| Crystal | Symmetry | Method | Mixing energy relative to Ag₃TeSe₃Br and Ag₃TeSe₃Cl in the R3m structure [meV per atom] |
|---|---|---|---|
| rhombohedral Ag₆Te₂Se₆BrCl | R3m, rhombohedral | HSE06 hybrid DFT | 0.036 |